DFT results

Formula; Space group; System; Functional; Fermi contact hyperfine coupling a_iso of ¹⁷O [MHz]; ¹⁷O axial hyperfine parameter b with A∥ = a + 2b [MHz]; ¹⁷O quadrupolar coupling constant C_Q [MHz]; EFG asymmetry parameter η; Voronoi spin population of the atom [electrons]; net p-electron spin within the atom's projector augmented-wave sphere [electrons]
α-quartz silicon(IV) oxide; P3221, No. 154; Cr on the Si site, charge +1, spin 1/2, about C2 symmetry, nucleus: O with 2 Si at 1.60 to 1.62 Å, 3.98 Å from the atom with the most spin, mean of 2 alike; HSE; -0.61; 0.29; -5.36; 0.18; -0.001; -0.001